r2SCAN on HSE06 geometries gives a complex of a tin atom occupying a hafnium lattice site and a tin atom occupying a hafnium lattice site in m-hafnium oxide (charge +1, spin 1/2, about C1 symmetry, nucleus: O with 2 Sn at 2.05 to 2.10 Å and 1 Hf at 2.10 Å, 2.7 Å from the atom with the most spin) (remark: the sign means little, as η is near 1) a quadrupole coupling eQVzz/h of ¹⁷O of 2.72 MHz.